DFT results

| Crystal | Space group | System | Functional | Remark | Maximum PF/τ at 300 K [×10¹⁰ W/(m K² s)] | Maximum PF/τ at 600 K [×10¹⁰ W/(m K² s)] | Maximum PF/τ at 900 K [×10¹⁰ W/(m K² s)] |
|---|---|---|---|---|---|---|---|
| C₄H₆ClCuN₁₀ | P2/c | conduction-band electrons | r²SCAN + spin-orbit coupling | The undoped crystal's own electrons and holes change the coefficient by 10 μV/K or more up to 10¹⁸ per cm³ at 300 K, up to 10²⁰ at 600 K and up to 10²¹ at 900 K, and the second set's often at heavier doping and lower temperature too. Those values, of which some even have their sign reversed, hang on the gap, and on giving electrons and holes the same relaxation time. r2SCAN usually makes a gap too narrow. HSE06 gives these bands a gap of 1.34 eV; The electrons are so heavy that they may hop rather than move in bands, which the calculation assumes | 3.4 | 3.0 | 1.4 |